LDA predicts that Al₃P₂As [#156] has a formation energy from the elements of -0.6 eV per atom. MACE-MPA-0 (machine-learned potential) gives CuAuSn₈ [#21] a formation energy from the elements of 0.0 eV per atom. MACE-MPA-0 (machine-learned potential) gives CaSrO₄ [#97] a formation energy from the elements of -1.9 eV per atom. AM05 predicts that WMoO₆ [#65] (remark: doubtful: it includes the strain energy of another functional's geometry) has a formation energy from the elements of -2.0 eV per atom. PBEsol predicts that Mn₃Ru₃In₂C₂ [#115] has a formation energy from the elements of 0.0 eV per atom. PBEsol gives V₂InC [#194] a formation energy from the elements of -0.4 eV per atom. revPBE gives SnSiO₄ [#216] a formation energy from the elements of -1.6 eV per atom. PBEsol predicts that AuAsF4 [Cmmm] has a formation energy from the elements of -1.2 eV per atom. MACE-MPA-0 (machine-learned potential) gives Hf₂GeSiO₈ [#156] a formation energy from the elements of -2.8 eV per atom. PBEsol gives ReMn₂Si [#225] a formation energy from the elements of -0.2 eV per atom. PBE+D3(BJ) gives ReMoS₂Se₂ [#156] a formation energy from the elements of -0.5 eV per atom. r2SCAN+rVV10 gives TaPtSe2Te2 [P2/m] (remark: doubtful: it includes the strain energy of another functional's geometry) a formation energy from the elements of -0.4 eV per atom. MACE-MPA-0 (machine-learned potential) predicts that KSe₃Cl [#160] has a formation energy from the elements of -0.5 eV per atom. revTPSS predicts that PaN [P63/mmc] has a formation energy from the elements of -1.2 eV per atom. PBEsol predicts that Ta2WNbP4 [P3m1] has a formation energy from the elements of -0.9 eV per atom. vdW-DF predicts that MgSn5O6 [Cm] (remark: doubtful: it includes the strain energy of another functional's geometry) has a formation energy from the elements of -1.5 eV per atom.